Computed values

ZnSiAsP (Cc) | r²SCAN | electron effective mass for density of states calculations 0.50 m0 | electron effective density of states (Nc) at 300 K 8.7e+18 cm^-3 | energy separation between the two lowest conduction bands 0.30 eV | hole eff. mass 0.36 m0 | hole DOS effective mass 0.42 m0 | effective density of states in the valence band at 300 K 6.8e+18 cm^-3
C₁₄H₁₀Au₂CuN₆ (P2₁/c, No. 14) | r2SCAN+rVV10 | electron effective mass for density of states calculations 13 m0 | electron effective density of states (Nc) at 300 K 1.2e+21 cm^-3 | ΔE to next CB (same spin) 0.00 eV | ΔE from CBM to opposite-spin CBM 1.32 eV | hole DOS effective mass 17 m0 | effective density of states in the valence band at 300 K 1.7e+21 cm^-3
Ra₃In₄O₉ (R-3m, No. 166) | r²SCAN | electron effective mass for density of states calculations 0.22 m0 | electron effective density of states (Nc) at 300 K 2.5e+18 cm^-3 | energy separation between the two lowest conduction bands 3.02 eV | hole eff. mass 2.7 m0 | hole DOS effective mass 12 m0 | effective density of states in the valence band at 300 K 1e+21 cm^-3
C₈H₁₄O₄ (P1, No. 1) | r2SCAN+rVV10 | electron effective mass for density of states calculations 7.7 m0 | electron effective density of states (Nc) at 300 K 5.3e+20 cm^-3 | energy separation between the two lowest conduction bands 0.62 eV | hole eff. mass 6.8 m0 | hole DOS effective mass 10 m0 | effective density of states in the valence band at 300 K 8.1e+20 cm^-3